DFT results

tetragonal calcium nickel germanide CaNiGe in P4/nmm, tetragonal
functional: r2SCAN meta-GGA
mean Ca Bader volume: 14.8 Å^3
mean Ni Bader volume: 14.7 Å^3
mean Ge Bader volume: 27.7 Å^3